Computed values

r2SCAN meta-GGA predicts that a substitutional S dopant neighboring a substitutional Bi dopant (S_{Ge}–Bi_{Ge}) in α-Ge (lowest-energy structure taken separately for each charge) has a minimum eigenvalue of the elastic dipole tensor P(q = -1), electron chemical potential at the VBM (positive for a defect that expands the host) of 3.0 eV, an intermediate principal component of the defect elastic dipole in charge state -1, Fermi energy at the valence-band maximum, positive for a defect that expands the host of 5.7 eV and a largest elastic dipole eigenvalue at charge -1, Fermi energy at the valence-band maximum (positive if the lattice expands) of 14.5 eV. r2SCAN+rVV10//rev-vdW-DF2 gives the reaction Rh(MeCp)* + O* → Rh* + cyclo[C(CH3)(O)CHCHCHCH]* on Rh(100) (remark: this method puts whole depositions too far uphill; a ligand is bound by another atom than usual; an adsorbate's ring lies on the surface, and has nearly left its metal) a reaction energy with each species adsorbed separately of 0.69 eV. optB88-vdW//rev-vdW-DF2 predicts that HCOOH(ads) → COOH(ads) + H(ads) on chd-precovered (1.9 nm⁻²) Ru(0001) (1.59 nm² cell, chd: 1,3-cyclohexadiene) (remark: the same calculation in rev-vdW-DF2 missed its lab check on clean surfaces' barriers; any barrier to entering the layer is left out) has a transition-state energy referenced to the vapor-phase reactant of -0.52 eV. HSE06 (partly with r2SCAN force constants) + T-matrix and Boltzmann transport gives Ir incorporated on the Ge sublattice (Ir_{Ge}) in zinc-blende Ge₀.₅Si₀.₅ (modeled as ordered, uncharged defects at 1E20/cm³, 1 unpaired e⁻ each) (remark: the same calculation in r2SCAN missed its lab check; leaves out scattering by the defect's spin or reorientation; from a small supercell, whose images affect the defect strongly; the real, disordered material conducts heat much less well) an average inverse relaxation time for phonon-defect scattering at 0.5 THz (mass term only) of 0.027 ns⁻¹, an average inverse relaxation time for phonon-defect scattering at 1 THz (mass term only) of 0.57 ns⁻¹, an average inverse relaxation time for phonon-defect scattering at 1.5 THz (mass term only) of 5.3 ns⁻¹, an average inverse relaxation time for phonon-defect scattering at 2 THz (mass term only) of 67 ns⁻¹, an average inverse relaxation time for phonon-defect scattering at 3 THz (mass term only) of 57 ns⁻¹ and an average inverse relaxation time for phonon-defect scattering at 4 THz (mass term only) of 37 ns⁻¹.